First-principles data

| formula | space group | system | method | work function [eV] |
|---|---|---|---|---|
| ErTiGe | P4/nmm | (001) surface, 7.6 Å film | LDA+U | 2.88 |
| TiMoAl4 | - | (001) slab, film thickness ca. 12 Å, Miller indices {001} in the underlying tetragonal lattice, Nb substitution at the outermost Ti positions | rev-vdW-DF2 | 4.30 |
| LaSc2Ga2(100) slab | No. 139 | thickness t = 8.8 Å | LDA | 3.20 |
| Ir2ZnGa(110) slab | No. 123 | thickness t = 6.4 Å | PBEsol | 5.04 |
| Hf2CSe MAX phase(11-20) slab | - | thickness t = 8.5 Å | r2SCAN | 3.72 |
| Ta2WMo2(010) slab | No. 42 | thickness t = 6.8 Å | optB88-vdW | 5.02 |
| Nb2TiMoC4(100) slab | No. 119 | thickness t = 6.6 Å | HSE06 | 3.66 |
| La5Ag4(010) slab | No. 12 | thickness t = 6.0 Å | HSE06 | 3.02 |